DFT results

crystal  symmetry  system  functional  remark  result
silicon  Fd-3m  Si-site S at a full 60° dislocation, Burgers vector 1/2⟨110⟩, line along ⟨110⟩, glide plane (111), core structure: glide set, with a 5/7 ring and its core atoms paired along the line, one defect per 15.4 Å of line  HSE06 on r2SCAN geometries  the same calculation in r2SCAN missed its lab check  Eb to the dislocation (Eb > 0 attractive), EF at midgap, q_core = 0, q_bulk = +1 1.74 eV; binding energy to the dislocation in charge state 0 (positive = attractive) 2.09 eV
SiC  P63mc  C vacancy at the C core of the Frank partial of vacancy type, 4H polytype, Burgers vector 1/4[0001], line along ⟨11-20⟩, fault plane (0001), lowest core structure found, one defect per 12.3 Å of line  dielectric-dependent r2SCAN hybrid on r2SCAN geometries  the same calculation in r2SCAN missed its lab check in Si; may include the metastable core's own relaxation  Eb to the dislocation (Eb > 0 attractive), EF at midgap, q_core = 0, q_bulk = +2 4.68 eV